Calculated properties

compound  case  functional  remark  result
SiH2(NHtBu)2 adsorbed on Ru(0001), with a full layer of H in fcc hollows  coverage 0.63 per nm², intact  r²SCAN+rVV10  at best metastable, as a reacted form is lower in r2SCAN+rVV10  Q<sub>Bader</sub>(adsorbate), net 0.33 e; ΔWF on adsorption -0.86 eV
SiHMe3 adsorbed on bare NiSi(010), in the setting Pnma, whose b is the shortest axis  coverage 0.89 per nm², intact  r²SCAN+rVV10  the thin slab distorts; the surface is metastable, as it has a lower form  Q<sub>Bader</sub>(adsorbate), net 0.05 e; ΔWF on adsorption -0.73 eV
CoCp2 adsorbed on Si(111), with one H on each top Si atom  coverage 0.87 per nm², intact  r²SCAN+rVV10  the gap nearly closes, so it's sensitive to the cell and method  Q<sub>Bader</sub>(adsorbate), net 0.13 e; adsorption-induced change in vacuum level, ΔE<sub>vac</sub> -0.74 eV; adsorbate spin magnetic moment from Hirshfeld partitioning (absolute value) 0.82 μ_B
Ru(EtCp)2 adsorbed on hydroxylated monoclinic HfO2(-111), with 2.3 terminal OH and 2.3 bridging OH per nm²  coverage 0.76 per nm², intact  r²SCAN+rVV10  -  Q<sub>Bader</sub>(adsorbate), net 0.03 e; adsorption-induced change in vacuum level, ΔE<sub>vac</sub> -0.43 eV
HfCp(NMe2)3 adsorbed on α-quartz SiO2(0001) with 9.7 geminal silanols per nm²  coverage 0.70 per nm², intact  r²SCAN+rVV10  at best metastable, as a reacted form is lower in r2SCAN+rVV10  Q<sub>Bader</sub>(adsorbate), net 0.08 e; adsorption-induced change in vacuum level, ΔE<sub>vac</sub> -0.53 eV
SiBr3 adsorbed on Si-terminated TaSi2(10-12)  -  rev-vdW-DF2  -  adsorbate net charge from Bader charge analysis -0.53 e; Δφ on adsorption at 1.53 nm² per adsorbate 0.20 eV; largest harmonic frequency of the adsorbed species 397 1/cm
Rh* on Rh(111) in the presence of 6.0 preadsorbed N* per nm²  1.01 nm² cell  rev-vdW-DF2  the layer has a lower arrangement that the search missed  adsorbate net charge from Bader charge analysis 0.56 e; adsorption-induced work function shift Δφ -0.67 eV; largest harmonic frequency of the adsorbed species 219 1/cm
AlMe2Cl adsorbed on β-Si3N4(0001) with 6.0 F and 6.0 NH per nm²  coverage 0.67 per nm², intact  r²SCAN+rVV10  -  Q<sub>Bader</sub>(adsorbate), net 0.06 e; adsorption-induced change in vacuum level, ΔE<sub>vac</sub> 0.29 eV
atomic N adsorbed on Mo(110) precovered with 5.3 CN per nm²  1.12 nm² cell  rev-vdW-DF2  the layer rearranges into a higher form than its reference, and a lower one may exist  adsorbate net charge from Bader charge analysis -1.27 e; adsorption-induced work function shift Δφ 0.16 eV; largest harmonic frequency of the adsorbed species 539 1/cm
ZrCp(NMe2)3 adsorbed on θ-TaN(0001), with a full layer of NH in the places of the next N  coverage 1.12 per nm², intact  r²SCAN+rVV10  an idealized termination  Q<sub>Bader</sub>(adsorbate), net 0.01 e; ΔWF on adsorption -0.01 eV
N<sub>2</sub>H<sub>4</sub> on Ir(111) precovered with 0.25 ML O in fcc sites, (2×2) cell  coverage 0.98 per nm², intact  r²SCAN+rVV10  -  Q<sub>Bader</sub>(adsorbate), net 0.31 e; ΔWF on adsorption -0.62 eV
AlMe2Cl on the (110) face of bare Cu  coverage 0.93 per nm², intact  r²SCAN+rVV10  -  Q<sub>Bader</sub>(adsorbate), net 0.11 e; ΔWF on adsorption -0.26 eV
SiClN(CH3)2 adsorbed on Si-terminated C49-TiSi2(021) (axes a < c < b)  -  rev-vdW-DF2  -  adsorbate net charge from Bader charge analysis -0.43 e; Δφ on adsorption at 1.36 nm² per adsorbate -0.56 eV; largest harmonic frequency of the adsorbed species 3021 1/cm
NH<sub>3</sub> on 2×1-reconstructed Si<sub>0.5</sub>Ge<sub>0.5</sub>(100) with both atoms of each dimer capped by one H  coverage 0.82 per nm², intact  r²SCAN+rVV10  one random arrangement of the alloy  Q<sub>Bader</sub>(adsorbate), net 0.00 e; adsorption-induced change in vacuum level, ΔE<sub>vac</sub> -0.27 eV
TiNI<sub>3</sub>(ads) on TiN(100) with N/Ti termination  -  rev-vdW-DF2  -  adsorbate net charge from Bader charge analysis -1.13 e; Δφ on adsorption at 1.07 nm² per adsorbate 1.59 eV; largest harmonic frequency of the adsorbed species 782 1/cm
SiH<sub>4</sub>/TiC(100), clean surface  coverage 0.82 per nm², intact  r²SCAN+rVV10  at best metastable, as a reacted form is lower in r2SCAN+rVV10  Q<sub>Bader</sub>(adsorbate), net 0.09 e; ΔWF on adsorption 0.24 eV
CH<sub>3</sub> on Al-terminated theta-phase CuAl<sub>2</sub>(001) with a preadsorbed copper density of 21.9 × 10¹⁴ atoms/cm²  1.46 nm² cell  rev-vdW-DF2  the surface itself rearranges; the layer rearranges into a lower form than its reference; the layer has a lower arrangement that the search missed; the layer is metastable  adsorbate net charge from Bader charge analysis -0.33 e; adsorption-induced work function shift Δφ -0.05 eV; largest harmonic frequency of the adsorbed species 2930 1/cm
Mo(CH<sub>3</sub>NCH<sub>2</sub>)(N(CH<sub>3</sub>)<sub>2</sub>)/Mo<sub>5</sub>Si<sub>3</sub>(110) (Si-terminated)  -  rev-vdW-DF2  -  adsorbate net charge from Bader charge analysis -0.24 e; Δφ on adsorption at 1.01 nm² per adsorbate -1.10 eV; largest harmonic frequency of the adsorbed species 3003 1/cm